Computed values

- amorphous InGaZnO4 with a low mass density of 4.75 g cm⁻³, O atom (neighbours Ga at 1.83 Å (which has 4 O), Zn at 1.86 Å (3 O), Ga at 1.92 Å (3 O); 2.27 Å from the defect) at an O vacancy (charge 0; the missing O was bonded to 1 In, 1 Ga and 1 Zn; nearest metals Ga at 1.5 Å, In at 1.9 Å, Zn at 2.2 Å, Ga at 3.3 Å and Ga at 3.4 Å), 1 eV broadening, energy scale calibrated to ZnO's measured peak: r²SCAN with half a core hole (remark: not checked against measurements; a learned potential made the glass) O K-edge absorption cross section at the 1st of 2 peaks 1.04 Mb, O K-edge XAS peak cross-section (peak 2 of 2) 1.16 Mb
- non-crystalline In-Zn oxide of metal composition In:Zn = 1:1, O atom (neighbours In at 2.01 Å (which has 5 O), Zn at 2.08 Å (4 O), In at 2.12 Å (6 O), In at 2.38 Å (6 O)), defect-free, quenched sample 2, 1 eV broadening, energy scale calibrated to ZnO's measured peak: r²SCAN with a full core hole (remark: not checked against measurements; a learned potential made the glass) O K-edge absorption cross section at the 1st of 3 peaks 0.90 Mb, O K-edge XAS peak cross-section (peak 2 of 3) 0.84 Mb, oxygen K-edge X-ray absorption cross section at peak 3 of 3 0.38 Mb
- amorphous In-Ga-Zn oxide (In:Ga:Zn = 4:1:1), O atom (neighbours Ga at 1.83 Å (which has 4 O), In at 2.10 Å (5 O), In at 2.14 Å (5 O)), defect-free, quenched sample 2, 1 eV broadening, energy scale calibrated to ZnO's measured peak: r²SCAN with a full core hole (remark: not checked against measurements; a learned potential made the glass) O K-edge absorption cross section at the 1st of 4 peaks 0.79 Mb, O K-edge XAS peak cross-section (peak 2 of 4) 0.82 Mb, oxygen K-edge X-ray absorption cross section at peak 3 of 4 0.96 Mb, absolute height of the 4th of 4 oxygen K-edge XAS peaks 0.31 Mb
- non-crystalline In–Ga–Zn oxide with [In]:[Ga]:[Zn] = 1:3:6, O atom (neighbours Zn at 1.97 Å (which has 4 O), Zn at 2.00 Å (4 O), In at 2.03 Å (5 O); 2.81 Å from the defect) at an O vacancy (charge 0; the missing O was bonded to 1 In, 2 Ga and 1 Zn; nearest metals Ga at 1.6 Å, Ga at 1.7 Å, Zn at 1.8 Å, In at 2.8 Å and Ga at 3.2 Å), 1 eV broadening, energy scale calibrated to ZnO's measured peak: r²SCAN with a full core hole (remark: not checked against measurements; a learned potential made the glass) O K-edge absorption cross section at the 1st of 3 peaks 0.97 Mb, O K-edge XAS peak cross-section (peak 2 of 3) 0.65 Mb, oxygen K-edge X-ray absorption cross section at peak 3 of 3 0.73 Mb
- amorphous In-Ga-Zn oxide (In:Ga:Zn = 1:1:2), O atom (neighbours Ga at 1.82 Å (which has 4 O), In at 2.09 Å (5 O), In at 2.13 Å (5 O); 2.74 Å from the defect) at an O vacancy (charge +2; the missing O was bonded to 1 In and 2 Ga; nearest metals In at 2.2 Å, Ga at 3.0 Å, Ga at 3.0 Å, Zn at 3.1 Å and Ga at 3.4 Å), 1 eV broadening, energy scale calibrated to ZnO's measured peak: r²SCAN with a full core hole (remark: not checked against measurements; a learned potential made the glass) O K-edge absorption cross section at the 1st of 3 peaks 0.76 Mb, O K-edge XAS peak cross-section (peak 2 of 3) 0.89 Mb, oxygen K-edge X-ray absorption cross section at peak 3 of 3 0.78 Mb
- non-crystalline In–Ga–Zn oxide with [In]:[Ga]:[Zn] = 1:1:4, mean spectrum of 8 random O atoms, defect-free, quenched sample 2, 1 eV broadening, energy scale calibrated to ZnO's measured peak: r²SCAN with half a core hole (remark: not checked against measurements; a learned potential made the glass) height of the only peak in the O K-edge absorption cross-section 1.11 Mb
- non-crystalline In–Ga–Zn oxide with [In]:[Ga]:[Zn] = 3:1:2, O atom (of a hydroxyl; neighbours Zn at 2.07 Å (which has 4 O), In at 2.12 Å (5 O); H at 0.981 Å; 0.98 Å from the defect) at interstitial H (charge +1; as a hydroxyl; nearest metals Zn at 2.4 Å, In at 2.7 Å, In at 2.7 Å, In at 2.7 Å and Ga at 3.4 Å), 1 eV broadening, energy scale calibrated to ZnO's measured peak: r²SCAN with a full core hole (remark: not checked against measurements; a learned potential made the glass) O K-edge absorption cross section at the 1st of 2 peaks 1.48 Mb, O K-edge XAS peak cross-section (peak 2 of 2) 0.50 Mb
- non-crystalline In–Ga–Zn oxide with [In]:[Ga]:[Zn] = 1:3:2, O atom (neighbours Ga at 1.82 Å (which has 4 O), Ga at 1.83 Å (4 O), Zn at 2.06 Å (4 O); 3.9 Å from the defect) at an O vacancy (charge 0; the missing O was bonded to 1 In, 1 Ga and 1 Zn; nearest metals Zn at 1.7 Å, In at 2.0 Å, Ga at 2.6 Å, Zn at 3.2 Å and Ga at 3.6 Å), 1 eV broadening, energy scale calibrated to ZnO's measured peak: r²SCAN with a full core hole (remark: not checked against measurements; a learned potential made the glass) O K-edge absorption cross section at the 1st of 3 peaks 1.01 Mb, O K-edge XAS peak cross-section (peak 2 of 3) 1.09 Mb, oxygen K-edge X-ray absorption cross section at peak 3 of 3 0.52 Mb
- non-crystalline In-Ga oxide of metal composition In:Ga = 1:1, O atom (neighbours Ga at 1.88 Å (which has 5 O), In at 2.15 Å (5 O), In at 2.16 Å (5 O), In at 2.33 Å (7 O)), defect-free, quenched sample 1, 1 eV broadening, energy scale calibrated to ZnO's measured peak: r²SCAN with a full core hole (remark: not checked against measurements; a learned potential made the glass) O K-edge absorption cross section at the 1st of 3 peaks 1.11 Mb, O K-edge XAS peak cross-section (peak 2 of 3) 0.80 Mb, oxygen K-edge X-ray absorption cross section at peak 3 of 3 0.57 Mb
- non-crystalline In-Ga oxide of metal composition In:Ga = 3:1, O atom (of a hydroxyl; neighbours Ga at 2.12 Å (which has 5 O), In at 2.23 Å (5 O), In at 2.25 Å (5 O); H at 0.989 Å; 0.99 Å from the defect) at interstitial H (charge +1; as a hydroxyl; nearest metals In at 2.4 Å, Ga at 2.6 Å, In at 2.7 Å, In at 2.9 Å and Ga at 3.2 Å), 1 eV broadening, energy scale calibrated to ZnO's measured peak: LAK with a full core hole on r²SCAN geometries (remark: not checked against measurements; a learned potential made the glass) O K-edge absorption cross section at the 1st of 2 peaks 1.41 Mb, O K-edge XAS peak cross-section (peak 2 of 2) 0.91 Mb
- non-crystalline In–Ga–Zn oxide with [In]:[Ga]:[Zn] = 2:1:2, O atom (neighbours Zn at 1.91 Å (which has 4 O), In at 2.14 Å (5 O), In at 2.21 Å (6 O), Zn at 2.24 Å (5 O)), defect-free, quenched sample 2, 1 eV broadening, energy scale calibrated to ZnO's measured peak: LAK with a full core hole on r²SCAN geometries (remark: not checked against measurements; a learned potential made the glass) O K-edge absorption cross section at the 1st of 3 peaks 1.01 Mb, O K-edge XAS peak cross-section (peak 2 of 3) 0.70 Mb, oxygen K-edge X-ray absorption cross section at peak 3 of 3 0.63 Mb
- non-crystalline In-Zn oxide of metal composition In:Zn = 1:3, O atom (neighbours Zn at 1.84 Å (which has 3 O), Zn at 1.92 Å (4 O), Zn at 2.01 Å (4 O), Zn at 2.12 Å (5 O); 2.83 Å from the defect) at an O vacancy (charge +2; the missing O was bonded to 2 In and 1 Zn; nearest metals In at 2.3 Å, Zn at 2.3 Å, In at 2.7 Å, Zn at 2.8 Å and Zn at 2.9 Å), 1 eV broadening, energy scale calibrated to ZnO's measured peak: LAK with a full core hole on r²SCAN geometries (remark: not checked against measurements; a learned potential made the glass) O K-edge absorption cross section at the 1st of 4 peaks 0.97 Mb, O K-edge XAS peak cross-section (peak 2 of 4) 0.84 Mb, oxygen K-edge X-ray absorption cross section at peak 3 of 4 0.76 Mb, absolute height of the 4th of 4 oxygen K-edge XAS peaks 0.50 Mb
- amorphous In-Ga-Zn oxide (In:Ga:Zn = 5:1:3), O atom (neighbours Zn at 1.89 Å (which has 4 O), Zn at 1.98 Å (4 O), In at 2.08 Å (6 O), In at 2.32 Å (6 O)), defect-free, quenched sample 3, 1 eV broadening, energy scale calibrated to ZnO's measured peak: r²SCAN with a full core hole (remark: not checked against measurements; a learned potential made the glass) O K-edge absorption cross section at the 1st of 3 peaks 0.84 Mb, O K-edge XAS peak cross-section (peak 2 of 3) 0.80 Mb, oxygen K-edge X-ray absorption cross section at peak 3 of 3 0.77 Mb
- amorphous Ga2O3, O atom (of a hydroxyl; neighbours Ga at 1.88 Å (which has 4 O), Ga at 1.99 Å (5 O); H at 0.983 Å; 0.98 Å from the defect) at interstitial H (charge +1; as a hydroxyl; nearest metals Ga at 2.4 Å, Ga at 2.5 Å, Ga at 2.7 Å, Ga at 3.1 Å and Ga at 3.3 Å), 1 eV broadening, energy scale calibrated to ZnO's measured peak: r²SCAN with half a core hole (remark: not checked against measurements; a learned potential made the glass; includes a lasting rearrangement of the glass) O K-edge absorption cross section at the 1st of 3 peaks 0.95 Mb, O K-edge XAS peak cross-section (peak 2 of 3) 1.15 Mb, oxygen K-edge X-ray absorption cross section at peak 3 of 3 1.28 Mb
- non-crystalline In–Ga–Zn oxide with [In]:[Ga]:[Zn] = 5:1:6, O atom (neighbours Zn at 1.96 Å (which has 4 O), Zn at 2.02 Å (4 O), In at 2.09 Å (4 O), Zn at 2.10 Å (4 O); 2.3 Å from the defect) at an O vacancy (charge 0; the missing O was bonded to 2 In and 2 Zn; nearest metals Zn at 2.1 Å, In at 2.3 Å, Zn at 2.3 Å, In at 2.5 Å and Zn at 2.9 Å), 1 eV broadening, energy scale calibrated to ZnO's measured peak: LAK with a full core hole on r²SCAN geometries (remark: not checked against measurements; a learned potential made the glass; it may ionize in a larger cell) O K-edge absorption cross section at the 1st of 3 peaks 0.81 Mb, O K-edge XAS peak cross-section (peak 2 of 3) 0.79 Mb, oxygen K-edge X-ray absorption cross section at peak 3 of 3 0.53 Mb